Simulation summary

| formula | system | functional | remark | core-level Hf 4f7/2 binding-energy shift (relative to the substrate's own line) [eV] | initial-state part of the Hf 4f7/2 shift (relative to the substrate's own line) [eV] | final-state (screening) part of the Hf 4f7/2 shift (relative to the substrate's own line) [eV] |
|---|---|---|---|---|---|---|
| hydroxylated monoclinic HfO2(-111), with 2.3 terminal OH, 2.3 bridging OH and 2.3 H2O per nm² | surface Hf atom (bonded to 7 O, and to F of the adsorbate; 2.4 Å below the adsorbate-free surface's top heavy atom) beside reacted F2 (split into 2 × F (on Hf)), coverage 0.76 per nm² | r2SCAN ΔSCF on r2SCAN+rVV10 geometries | its lab check passed, but had no case like this; other products may be lower; less sure for a transition metal in a compound | 0.29 | 0.18 | 0.11 |